DFT results

barium vanadium fluoride BaVF6 (space group R-3)
functional: PBEsol+U
highest spin moment of any atom: 0.972 Bohr magnetons

cesium sodium titanium fluoride Cs2NaTiF6 (space group Fm-3m), (110) surface plane, slab thickness = 12.3 Å
functional: DFT (LDA)
highest spin moment of any atom: 0.930 Bohr magnetons

VPt3S4Se4 (space group Pm)
functional: r²SCAN-L
highest spin moment of any atom: 1.189 Bohr magnetons

Na3HoCl6 (space group P21/c), (010) surface, 7.2 Å film
functional: DFT-PBEsol
highest spin moment of any atom: 3.839 Bohr magnetons